BaLa2Se2F4 (space group I4/mmm) by r2SCAN => magnetic moment 0.00 μB/atom
Al1 As4 Cu1 Si2 (space group P-42c, tetragonal) by r2SCAN => magnetic moment 0.00 μB/atom
Nb2N (diniobium nitride) (space group I41/amd, tetragonal) by PBEsol => magnetic moment 0.00 μB/atom
Ba2ZnF6 (space group I4/mmm) by r2SCAN => magnetic moment 0.00 μB/atom